Simulation summary

HSE06 with spin-orbit coupling where it matters, over all directions gives ordered In0.8Ga0.2N [P2_1] (carriers: electrons) a me* of 0.09 m0. HSE06 with spin-orbit coupling where it matters, over all directions predicts that BiInMgO6Zn [R3] has a me* of 0.31 m0. HSE06 with spin-orbit coupling where it matters, over all directions gives BiIn2Mg3O12PbTl [R3] (carriers: electrons) a me* of 0.29 m0.